DFT results

At the SCAN level, a neutral Te-on-Pt antisite in PtMoSe3Te (P3m1) (supercell of 24 atoms) shows a density of states within about 0.4 eV of the Fermi energy of 0.383 states/eV per atom.
At the DFT-PBE level, Ga5AlN6 (P31m) shows a cell volume per atom of 11.6 A^3/atom.
At the PW91 level, a neutral Se-on-S antisite in a sheet of B6C3SeS2 (supercell of 36 atoms) (remark: doubtful) shows a valence band maximum below the vacuum level of 4.67 eV.
According to PBE0@PBE, TlCl (001) (Fm-3m) (16.3 Å thick film) has a calculated band gap Eg of 4.27 eV. When bulk TlCl (CsCl structure, Pm-3m) is measured, the band gap is 3.25 eV (4.2 K, indirect, X6+ to R6-).